Calculated properties

gaseous GeMeBr3⁺, doublet, cation of: tribromo(methyl)germane / ωB97X-D3(BJ) / Hirshfeld charge on Ge 0.44 e / net Hirshfeld charge on the Me ligand 0.12 e / minimum Hirshfeld charge on a single Br atom 0.05 e / most positive stockholder (Hirshfeld) charge of any Br atom 0.19 e / Hirshfeld spin population on the Ge atom 0.01 / CH3 spin population (Hirshfeld) 0.00
gaseous Ge(CF3)⁻, triplet, anion of: (trifluoromethyl)germanium / ωB97X-D3(BJ) / Hirshfeld charge on Ge -0.54 e / Hirshfeld charge of the trifluoromethyl group -0.46 e / Hirshfeld spin population on the Ge atom 1.80 / Hirshfeld spin on the CF3 fragment 0.20
gaseous GeHI2⁻, singlet, anion of: diiodogermyl radical / ωB97X-D3(BJ) / Hirshfeld charge on Ge -0.10 e / Hirshfeld charge on H -0.14 e / Hirshfeld (stockholder) charge of each I atom -0.38 e
gaseous GeCl3(OEt), name: trichloro(ethoxy)germane / ωB97X-D3(BJ) / Hirshfeld charge on Ge 0.49 e / minimum Hirshfeld charge on a single Cl atom -0.12 e / most positive stockholder (Hirshfeld) charge of any Cl atom -0.10 e / partial charge of the coordinated ethoxy group in the Hirshfeld scheme -0.14 e
gaseous GeF2(OH)2⁺, doublet, cation of: difluorodihydroxygermane / ωB97X-D3(BJ) / Hirshfeld charge on Ge 0.87 e / Hirshfeld (stockholder) charge of each F atom -0.14 e / minimum q_Hirshfeld among the OH ligands 0.01 e / max q_Hirshfeld(OH ligand) 0.39 e / Hirshfeld spin population on the Ge atom 0.02 / Hirshfeld spin population on each F atom 0.00
gaseous Ge(SiMe3)Cl3⁺, doublet, cation of: trichloro(trimethylsilyl)germane / ωB97X-D3(BJ) / Hirshfeld charge on Ge 0.43 e / Hirshfeld charge on the trimethylsilyl ligand 0.59 e / Hirshfeld (stockholder) charge of each Cl atom -0.01 e / Hirshfeld spin population on the Ge atom 0.30 / Hirshfeld spin population on the trimethylsilyl ligand 0.36 / Hirshfeld spin population on each Cl atom 0.11
gaseous Ge(CH2tBu)Cl3⁺, doublet, cation of: trichloro(neopentyl)germane / ωB97X-D3(BJ) (remark: the ion is at best metastable) / Hirshfeld charge on Ge 0.48 e / Hirshfeld charge on the neopentyl ligand 0.55 e / Hirshfeld (stockholder) charge of each Cl atom -0.01 e / Hirshfeld spin population on the Ge atom 0.14 / Hirshfeld spin population on the neopentyl ligand 0.65 / Hirshfeld spin population on each Cl atom 0.06
gaseous GeOBr, name: bromooxogermanium / ωB97X-D3(BJ) / Hirshfeld charge on Ge 0.45 e / Hirshfeld charge on O -0.36 e / Hirshfeld charge on Br -0.09 e / Hirshfeld spin population on the Ge atom 0.38 / Hirshfeld spin population on the O atom 0.40 / Hirshfeld spin population on the Br atom 0.22
gaseous GeMe3(acac), name: (acetylacetonato)trimethylgermane / ωB97X-D3(BJ) / Hirshfeld charge on Ge 0.48 e / min. Hirshfeld charge per Me ligand -0.10 e / most positive Hirshfeld ligand charge q(CH3) -0.07 e / Hirshfeld charge on the acac ligand -0.22 e
gaseous GeH(NH2)2⁺, singlet, cation of: diamidohydridogermanium / ωB97X-D3(BJ) / Hirshfeld charge on Ge 0.75 e / Hirshfeld partial charge on the terminal hydrogen bound to the central germanium 0.05 e / charge on each amido ligand (Hirshfeld) 0.10 e
gaseous GeMeEt⁻, doublet, anion of: ethyl(methyl)germanium / ωB97X-D3(BJ) / Hirshfeld charge on Ge -0.35 e / net Hirshfeld charge on the Me ligand -0.31 e / Hirshfeld fragment charge of C2H5 -0.34 e / Hirshfeld spin population on the Ge atom 0.82 / CH3 spin population (Hirshfeld) 0.08 / Hirshfeld spin density on the ethyl group 0.10
gaseous GeEtCl2, name: dichloro(ethyl)germanium / ωB97X-D3(BJ) / Hirshfeld charge on Ge 0.35 e / Hirshfeld fragment charge of C2H5 -0.02 e / Hirshfeld (stockholder) charge of each Cl atom -0.17 e / Hirshfeld spin population on the Ge atom 0.63 / Hirshfeld spin density on the ethyl group 0.16 / Hirshfeld spin population on each Cl atom 0.10
gaseous GeCl2(OH)2⁺, doublet, cation of: dichlorodihydroxygermane / ωB97X-D3(BJ) / Hirshfeld charge on Ge 0.68 e / Hirshfeld (stockholder) charge of each Cl atom 0.17 e / net Hirshfeld charge per coordinated OH group -0.02 e / Hirshfeld spin population on the Ge atom 0.01 / Hirshfeld spin population on each Cl atom 0.50 / ρ_spin per OH ligand (Hirshfeld) 0.00
gaseous GeMe3(NSi2H6), name: (disilylamino)trimethylgermane / ωB97X-D3(BJ) / Hirshfeld charge on Ge 0.46 e / charge per CH3 ligand (Hirshfeld) -0.06 e / Hirshfeld charge on the disilylamido ligand -0.26 e
gaseous GeH(OH)⁻, doublet, anion of: hydrido(hydroxo)germanium / ωB97X-D3(BJ) / Hirshfeld charge on Ge -0.46 e / Hirshfeld partial charge on the terminal hydrogen bound to the central germanium -0.20 e / OH group charge (Hirshfeld) -0.35 e / Hirshfeld spin population on the Ge atom 0.88 / unpaired spin population on the terminal H of the central Ge from Hirshfeld analysis 0.04 / Hirshfeld spin on the coordinated OH group 0.08
gaseous GeCl3(StBu), name: (tert-butanethiolato)trichlorogermane / ωB97X-D3(BJ) / Hirshfeld charge on Ge 0.38 e / Hirshfeld (stockholder) charge of each Cl atom -0.13 e / Hirshfeld charge on the tert-butanethiolato ligand 0.00 e
gaseous GeCl2(NEtMe)⁻, singlet, anion of: dichloro(ethylmethylamido)germanium / ωB97X-D3(BJ) / Hirshfeld charge on Ge 0.09 e / minimum Hirshfeld charge on a single Cl atom -0.38 e / most positive stockholder (Hirshfeld) charge of any Cl atom -0.35 e / Hirshfeld charge on the NEtMe ligand -0.35 e
gaseous GeCl4(PMe3)⁺, doublet, in loosely held pieces, cation of: tetrachloro(trimethylphosphine)germanium / ωB97X-D3(BJ) / Hirshfeld charge on Ge 0.41 e / minimum Hirshfeld charge on a single Cl atom -0.12 e / most positive stockholder (Hirshfeld) charge of any Cl atom 0.06 e / Hirshfeld spin population on the Ge atom 0.59 / lowest Hirshfeld spin population on a single Cl atom 0.00 / maximum Hirshfeld net spin (α − β) at any one chlorine centre 0.14
gaseous GeCl(OH)3⁻, doublet, anion of: chlorotrihydroxygermane / ωB97X-D3(BJ) / Hirshfeld charge on Ge 0.32 e / Hirshfeld charge on Cl -0.51 e / minimum q_Hirshfeld among the OH ligands -0.28 e / max q_Hirshfeld(OH ligand) -0.27 e / Hirshfeld spin population on the Ge atom 0.57 / Hirshfeld spin population on the Cl atom 0.16
gaseous GeMe3(SiH3), name: trimethyl(silyl)germane / ωB97X-D3(BJ) / Hirshfeld charge on Ge 0.30 e / charge per CH3 ligand (Hirshfeld) -0.08 e / net charge on the silyl ligand from Hirshfeld analysis -0.05 e
gaseous GeClI2⁻, singlet, anion of: chlorodiiodogermyl radical / ωB97X-D3(BJ) / Hirshfeld charge on Ge 0.03 e / Hirshfeld charge on Cl -0.33 e / Hirshfeld (stockholder) charge of each I atom -0.35 e
gaseous GeCl3(NCO), name: trichloro(isocyanato)germane / ωB97X-D3(BJ) / Hirshfeld charge on Ge 0.50 e / Hirshfeld (stockholder) charge of each Cl atom -0.11 e / Hirshfeld charge on the isocyanato ligand -0.19 e
gaseous GeF4(SMe2)⁺, doublet, in loosely held pieces, cation of: (dimethyl sulfide)tetrafluorogermanium / ωB97X-D3(BJ) / Hirshfeld charge on Ge 0.79 e / minimum Hirshfeld charge on a single F atom -0.20 e / most positive stockholder (Hirshfeld) charge of any F atom -0.18 e / Hirshfeld spin population on the Ge atom 0.00 / lowest Hirshfeld spin population on a single F atom 0.00 / maximum Hirshfeld net spin (α − β) at any one fluorine centre 0.01
gaseous GeS2, name: germanium disulfide / ωB97X-D3(BJ) / Hirshfeld charge on Ge 0.44 e / Hirshfeld (stockholder) charge of each S atom -0.22 e
gaseous Ge(OH)⁺, singlet, cation of: hydroxogermanium / ωB97X-D3(BJ) / Hirshfeld charge on Ge 0.97 e / OH group charge (Hirshfeld) 0.03 e
gaseous GeH2(OH)⁻, singlet, anion of: dihydrido(hydroxo)germanium / ωB97X-D3(BJ) / Hirshfeld charge on Ge -0.27 e / net Hirshfeld charge on each monatomic H ligand of the central Ge -0.19 e / OH group charge (Hirshfeld) -0.35 e
gaseous GeCl(OEt)⁻, doublet, anion of: chloro(ethoxo)germanium / ωB97X-D3(BJ) / Hirshfeld charge on Ge -0.18 e / Hirshfeld charge on Cl -0.41 e / partial charge of the coordinated ethoxy group in the Hirshfeld scheme -0.41 e / Hirshfeld spin population on the Ge atom 0.84 / Hirshfeld spin population on the Cl atom 0.06 / Hirshfeld spin on the OEt group 0.09
gaseous GeH2(CO), name: carbonyldihydridogermanium / ωB97X-D3(BJ) / Hirshfeld charge on Ge 0.04 e / Hirshfeld (stockholder) charge of each H atom -0.08 e / carbonyl ligand Hirshfeld charge q(CO) 0.12 e
gaseous GeH2Me2, name: dimethylgermane / ωB97X-D3(BJ) / Hirshfeld charge on Ge 0.32 e / net Hirshfeld charge on each monatomic H ligand of the central Ge -0.07 e / charge per CH3 ligand (Hirshfeld) -0.09 e
gaseous Ge(SiH3)3, name: tris(silyl)germanium / ωB97X-D3(BJ) / Hirshfeld charge on Ge 0.01 e / Hirshfeld charge on each silyl ligand 0.00 e / Hirshfeld spin population on the Ge atom 0.70 / Hirshfeld spin population on each silyl ligand 0.10
gaseous GeF4(NHMe2)⁻, doublet, in loosely held pieces, anion of: (dimethylamine)tetrafluorogermanium / ωB97X-D3(BJ) / Hirshfeld charge on Ge 0.36 e / minimum Hirshfeld charge on a single F atom -0.34 e / most positive stockholder (Hirshfeld) charge of any F atom -0.29 e / Hirshfeld spin population on the Ge atom 0.62 / lowest Hirshfeld spin population on a single F atom 0.04 / maximum Hirshfeld net spin (α − β) at any one fluorine centre 0.15
gaseous GeI2, name: diiodogermylene / ωB97X-D3(BJ) / Hirshfeld charge on Ge 0.26 e / Hirshfeld (stockholder) charge of each I atom -0.13 e